| formula | symmetry | theory | result |
|---|---|---|---|
| LiIrCdH6 | F-43m | r²SCAN | avg. Bader vol. (Li) 3.8 Å3; avg. Bader vol. (Ir) 18.9 Å3; avg. Bader vol. (Cd) 15.6 Å3; avg. Bader vol. (H) 6.7 Å3 |
| BiRhY | P6̄2m | r²SCAN | avg. Bader vol. (Y) 15.7 Å3; avg. Bader vol. (Rh) 24.0 Å3; avg. Bader vol. (Bi) 27.0 Å3 |
| SrCa4Mg2 | Cmmm | r²SCAN | avg. Bader vol. (Sr) 28.1 Å3; avg. Bader vol. (Ca) 26.7 Å3; avg. Bader vol. (Mg) 57.5 Å3 |
| Br₆NaPaRb | P3̄1c | r2SCAN+rVV10 | avg. Bader vol. (Rb) 29.5 Å3; avg. Bader vol. (Na) 9.5 Å3; avg. Bader vol. (Pa) 20.8 Å3; avg. Bader vol. (Br) 44.7 Å3 |
| AgAsS₂ | P2₁ | r²SCAN | avg. Bader vol. (Ag) 20.6 Å3; avg. Bader vol. (As) 18.4 Å3; avg. Bader vol. (S) 23.8 Å3 |
| GeMgZn₄ | F4̄3m | r²SCAN | avg. Bader vol. (Mg) 6.7 Å3; avg. Bader vol. (Zn) 17.1 Å3; avg. Bader vol. (Ge) 22.8 Å3 |
| AuHf₂Pd₆ | C2/m | r²SCAN | avg. Bader vol. (Hf) 12.6 Å3; avg. Bader vol. (Pd) 16.8 Å3; avg. Bader vol. (Au) 19.1 Å3 |
| BiO₄Te | Cc | r²SCAN | avg. Bader vol. (Bi) 17.8 Å3; avg. Bader vol. (Te) 12.7 Å3; avg. Bader vol. (O) 13.4 Å3 |